First-principles data

| compound | symmetry | case | functional | result |
|---|---|---|---|---|
| Sn5SiGe6 | P3m1, No. 156 | (11-20) biaxial strain, ε = +2% | GFN1-xTB (tight binding) | atomic volume 28.1 A^3/atom |
| Al2SeS | P-6m2 | - | DFT-LDA | formation energy from the elements -0.85 eV per atom |